r2SCAN+rVV10 predicts that 1L AlInSe3 (α-In2Se3 prototype, bottom→top Se-Al-Se-In-Se) (AbBaC stacking (polar) at the polar form's lattice, energy zero at the polar form with the 4-fold metal below) (remark: not checked against measurements) has an energy relative to the polar form of -3.56 meV per 5-atom cell.
HSE06-D3//r2SCAN+rVV10 gives GeCl4 adsorbed on the clean m-ZrO2(-111) surface (not dissociated, surface concentration 0.75E14 cm-2) (remark: not checked against measurements; at best metastable, as a reacted form is lower in r2SCAN+rVV10) an adsorption energy (negative if bound) of -2.01 eV.
LAK on r2SCAN geometries gives an O atom (bonded to 1 In and 3 Zn; 3.30 Å from the defect) at an O vacancy (charge +2; the missing O was bonded to 1 In and 3 Zn; nearest metals Zn at 2.4 Å, In at 2.4 Å, Zn at 2.5 Å, Zn at 2.7 Å and Zn at 2.9 Å) in In-Zn-O in the amorphous phase (In:Zn at. ratio 1:3) (remark: such values missed their lab check; a learned potential made the glass) a quadrupole coupling C_Q of ¹⁷O of -0.70 MHz.
LAK on r2SCAN geometries predicts that an O atom (bonded to 4 In; 2.69 Å from the defect) at interstitial H (charge -1; as H on metal; nearest metals Zn at 1.7 Å, In at 1.9 Å, In at 2.2 Å, In at 2.8 Å and In at 3.2 Å) in a-In–Ga–Zn–O with cation ratio In:Ga:Zn = 3:1:2 (remark: such values missed their lab check; a learned potential made the glass; usually not the lowest form at this charge) has a quadrupole coupling C_Q of ¹⁷O of 3.37 MHz.
r2SCAN predicts that Sb-doped GaAs (F-43m, 6.9×10²⁰ cm⁻³, 3.12% of As sites substituted) (periodic impurity array (q = 0), undoped r2SCAN latt. params., site sym. -43m) (remark: not checked against measurements) has a mean nearest-neighbor distance of Sb of 2.581 Å, a displacement of Sb from the lattice site of 0.00 Å and a mean nearest-neighbor distance of the replaced atom in the undoped host of 2.454 Å.
harmonic transition-state theory on RPBE//rev-vdW-DF2 predicts that the reaction hfac* → CHC(CF3)O* + CF3CO* on Rh(100) (hfac: hexafluoroacetylacetonate) has a log10 of the forward rate constant in s⁻¹ (200 °C) of 6.8, a log10 of the forward rate constant in s⁻¹ (300 °C) of 8.0, a log10 of the forward rate constant in s⁻¹ (400 °C) of 8.7 and a log10 of the backward rate constant in s⁻¹ (300 °C, per site at unit coverages) of 2.7.
LAK ΔSCF on r2SCAN geometries gives an O atom (bonded to 1 H at 1.01 Å, 1 Ti at 2.05 Å and 2 Hf at 2.33 to 2.34 Å; bonded to the added H; 2.2 Å into the monoclinic HfO2(010) from the electrode's outer plane) at H on O's site (2.0 Å into the monoclinic HfO2(010) from the electrode's outer plane) in a stack of TiN(001)/m-HfO2(010)/TiN(001) stack with 7.5 extra O atoms per nm² (remark: atoms' shifts narrowly missed their lab check; one small model of the interface; includes a wider rearrangement of the stack; atoms move off their sites; the oxide's binding energies are probably too high) a core-level O 1s binding energy (from the Fermi level, calibrated to one measured line) of 531.11 eV.
PBEsol predicts that the band of the Hf-N stretch of N bonded to two C, Hf and Ir (mixed with the skeletal bend at N bonded to two C, Hf and Ir; one mode per cell) at the reacting site after the step Hf(NMe2)4 → Hf(NMe2)3* + NMe2* on clean (111) surface of iridium (in-plane cell area of 1.0 nm²) (remark: such values missed their lab check in r2SCAN+rVV10; the product may have lower forms) has a harmonic wavenumber of 514 cm-1.
HSE06 gives potassium adatom on a single layer of GaSe in vacuum, with no substrate (remark: depends on the cell's size; such values missed their lab check) a transition level above valence band (0/-1) of 2.53 eV, a transition level below conduction band (0/-1) of 0.31 eV and a transition level relative to the vacuum level (0/-1) of -3.78 eV.
r2SCAN + T-matrix and Boltzmann transport gives a B interstitial defect in diamond cubic Si (q = -1, n_def = 1 × 10²⁰ cm⁻³, no scattering by free carriers) (remark: this method missed its lab check on dopants that give free carriers; rough, as its electronic state depends on the k-points) a lattice thermal conductivity at 200 K of 106 W/(m K), a lattice thermal conductivity at 400 K of 58.4 W/(m K) and a lattice thermal conductivity at 600 K of 41.8 W/(m K).
rev-vdW-DF2 predicts that the reaction HCOOH* → HCO* + OH* on Ru(10-15) precovered with 2.4 Me-amd per nm² (1.69 nm² cell, Me-amd: N,N'-dimethylacetamidinate) (remark: this method missed its lab check on clean surfaces' barriers; any barrier to entering the layer is left out) has an energy of the transition state relative to the gas-phase reactant of -0.56 eV.
HSE06 predicts that a Si vacancy near the interface between SiO2 and relaxed Si0.5Ge0.5(001) (1.8 Å into the Si0.5Ge0.5 from interface 2, at a site bonded to 1 Ge + 1 O + 2 Si) (remark: one site in one model; the defect moves or rebonds away from this site; includes a wider rearrangement of the stack; not converged with the cell's size; this method missed its lab check) has an effective correlation energy U (charge +1) of 0.34 eV and an effective correlation energy U (charge 0) of 0.22 eV.